r²SCAN gives Ag substituting for Pt in ScRh2PtB (space group P2/m) (1 in 6) a density of states N(E) averaged over approximately E_F ± 0.4 eV of 0.287 states/eV per atom.
PBEsol gives trigonal InFe2Co9N3 (space group P-3m1, trigonal) a density of states N(E) averaged over approximately E_F ± 0.4 eV of 0.855 states/eV per atom, a near-E_F spin polarization of -54.99 %, a max. atomic spin moment m_s of 3.045 μ_B and a ΔE_mix vs. Pm-3m FeCo3N and Pm-3m InCo3N of -1.461 meV/atom.
SOGGA predicts that a neutral Ni-on-Zr antisite in Zr3PtNi2Zn3 (space group P31m) (27-atom cell) has a density of states N(E) averaged over approximately E_F ± 0.4 eV of 0.720 states/eV per atom.
HSE06 gives Pd_Pt (site 1 of 4) in tetragonal Mg2ZrPt9 (space group P4/mmm, tetragonal) (on 1 of 18 sublattice sites) a density of states N(E) averaged over approximately E_F ± 0.4 eV of 0.544 states/eV per atom.
optB88-vdW gives orthorhombic Y4IrTe3 (space group Cmmm, orthorhombic) a density of states N(E) averaged over approximately E_F ± 0.4 eV of 0.632 states/eV per atom.
r²SCAN gives neutral Au_i in cubic NiAu7 (space group Fm-3m, cubic) (simulation box of 32 atoms) (remark: doubtful: the average over energy may be far from the value at the Fermi level itself, and can even change the other way) a density of states N(E) averaged over approximately E_F ± 0.4 eV of 0.408 states/eV per atom.
r²SCAN+SOC gives hexagonal HfAgZn (space group P-62m, hexagonal) a density of states N(E) averaged over approximately E_F ± 0.4 eV of 0.550 states/eV per atom.
rev-vdW-DF2 gives Sn_Bi in tetragonal Ba2Bi (space group I4/mmm, tetragonal) (on 1 of 10 sublattice sites) (remark: doubtful: the average over energy may be far from the value at the Fermi level itself, and can even change the other way) a density of states N(E) averaged over approximately E_F ± 0.4 eV of 0.568 states/eV per atom.
PBEsol gives tetragonal HfZr2AuN (space group P4/mmm, tetragonal) a density of states N(E) averaged over approximately E_F ± 0.4 eV of 0.644 states/eV per atom, a Voigt–Reuss–Hill shear modulus of 83.58 GPa, a Hill Young's modulus E_H of 216.9 GPa, a ΔE_mix vs. Pm-3m Hf3AuN and Pm-3m Zr3AuN of -0.830 meV/atom, a polycrystalline Poisson's ratio ν (Hill average) of 0.297 and a v_L (polycrystal) of 5.088 km/s.
HSE06 predicts that Mo_Ir in B2 IrAl (12.5% Mo doping) has a density of states N(E) averaged over approximately E_F ± 0.4 eV of 0.310 states/eV per atom.
r²SCAN predicts that neutral Ni_Cu (site 2 of 2) in tetragonal Sc4NiCu3 (space group P4/mmm, tetragonal) (simulation box of 32 atoms) has a density of states N(E) averaged over approximately E_F ± 0.4 eV of 0.700 states/eV per atom.
vdW-DF-cx gives Rh_Ir in monoclinic SrCa2LaIr (space group P2/m, monoclinic) (on 1 of 6 sublattice sites) a density of states N(E) averaged over approximately E_F ± 0.4 eV of 0.703 states/eV per atom.
BLYP predicts that triclinic Ta4IrRhNi16 (space group P-1, triclinic) (remark: doubtful: the average over energy may be far from the value at the Fermi level itself, and can even change the other way) has a density of states N(E) averaged over approximately E_F ± 0.4 eV of 0.989 states/eV per atom.
HSE06 gives hexagonal AuAl (space group P63/mcm, hexagonal) a density of states N(E) averaged over approximately E_F ± 0.4 eV of 0.167 states/eV per atom.
HSE06 gives Pt_Si in A15 Nb3Si (space group Pm-3n, cubic) (on 1 of 8 sublattice sites) a density of states N(E) averaged over approximately E_F ± 0.4 eV of 0.760 states/eV per atom.
HSE12s+SOC gives Ge substituting for Al (next to 12 Al) in AuAl7 (space group Fm-3m) (1 in 56) (remark: doubtful) a density of states N(E) averaged over approximately E_F ± 0.4 eV of 0.308 states/eV per atom.